Simulation summary

| crystal | symmetry | case | theory | remark | result | measured |
|---|---|---|---|---|---|---|
| Co4PdPt5Ni2 | P1, #1 | - | SevenNet-l3i5 (machine-learned potential) | - | shear modulus (Hill average) 65.85 GPa; Young's modulus (Hill average) 179.6 GPa; highest zone-centre vibration of the computed cell 277.9 cm⁻¹; Poisson's ratio (Hill average) 0.363; longitudinal speed of sound in a polycrystal 4.567 km/s; transverse speed of sound in a polycrystal 2.115 km/s | - |
| Cs2MgBr4 | I4/mmm, #139 | - | GGA-PBEsol | without LO-TO splitting | highest zone-center phonon frequency 227 cm-1 | - |
| Nb3Mo3Al2C4 | P3m1, #156 | neutral Al monovacancy (next to 6 Al and 6 Mo), 48-atom simulation cell, with respect to the elemental phases | r²SCAN | - | formation energy 1.8 eV | - |
| Mn2Bi3 | - | (0001) film, ~9 Å thick, outermost Mn replaced by Re | GGA-PBEsol | - | work function 3.8 eV | - |
| Mg2NiCu | Fm-3m, #225 | (110) surface plane, slab thickness = 8.7 Å | HSE | - | work function 3.8 eV | - |
| WCo2Ni | I4/mmm, #139 | (100) surface plane, slab thickness = 7.2 Å | GGA-PBEsol | - | density of states within about 0.2 eV of the Fermi level 1.498 states/eV per atom | - |
| Ru2CoNi2Al5 | P4mm | - | MACE-MPA-0 (machine-learned potential) | - | bulk modulus 176 GPa | - |
| Sc2VAlO6 | R3 | Zr substituting for V, 1 in 4 | PBEsol+U | - | net spin moment of the cell 7 μB; largest spin moment on one atom 2.089 μB | - |
| K2Cu2GeS4 | P2/c | Ca substituting for K (site 2 of 2), 1 in 8 | r²SCAN | - | calculated widest gap near the Fermi level 1.089 eV; calculated gap between filled and empty levels 0.000 eV | undoped K2Cu2GeS4 (monoclinic): band gap 2.3 eV (single crystal) |
| Ti3ZnC2 | P63/mmc, #194 | Hf at the Ti position (3-fold site), 1 out of 24 | r²SCAN | - | substitution energy 0.1 eV | - |
| InGa5Al2N8 | C222 | P substituting for N (next to 1 Al, 2 Ga and 1 In), 1 in 16 | r²SCAN | - | calculated widest gap near the Fermi level 1.572 eV; calculated gap between filled and empty levels 1.572 eV | - |
| Lu2Sc2In2O | Fmmm, #69 | - | GGA-PBEsol | doubtful: it relaxed to a cell whose proportions differ from the given one's by over 8% | calculated band gap 0.0 eV | - |
| MoAg3S4 | Fmm2, #42 | - | GGA-PBEsol | - | density of states within about 0.4 eV of the Fermi level 0.409 states/eV per atom | - |
| MgH2OCl2 | Pnma | - | r²SCAN | - | volume 15 Å³/atom | - |
| Ti3SnC | Cmcm, #63 | neutral antisite Sn on the C sublattice, 30-atom simulation cell, with respect to the elemental phases | OFR2 | doubtful: it includes the strain energy of another functional's geometry | formation energy 6.3 eV | - |
| Sc6Te3SeS2 | C2/m | Cl substituting for S, 16.7% Cl | r2SCAN+SOC | - | density of states within about 0.4 eV of the Fermi level 0.414 states/eV per atom | - |
| PbFCl-type NdSeF | - | - | HSE | - | largest spin moment on one atom 2.846 μB | - |
| Hf6C | P-31m, #162 | Ge at the C position, 1 out of 4 | GGA-PBEsol | - | substitution energy 2.7 eV | - |
| MnPtSe4 | P2/m | - | DFT-LDA | - | net magnetic moment 0.5 μB/atom | - |
| Ta2Ni3 | P4/nmm, #129 | (110) surface plane, slab thickness = 8.9 Å | GGA-PBEsol | - | work function 4.8 eV | - |
| Au4C6Se5S | P1, #1 | - | PBEsol+D3(BJ) | doubtful: it includes the strain energy of another functional's geometry | formation energy 0.4 eV/atom | - |
| Tl2HfSe3 | P21/m, #11 | (010) surface plane, slab thickness = 4.0 Å | DFT-LDA | - | electron affinity 3.8 eV | - |
| CrAl3 | P63/mmc, #194 | (0001) surface plane, slab thickness = 9.1 Å | WC | - | net magnetic moment 0.5 μB/atom | - |
| Ta3C2 | R-3c, #167 | (10-11) surface plane, slab thickness = 6.7 Å | MS-B86bl | - | work function 3.5 eV | - |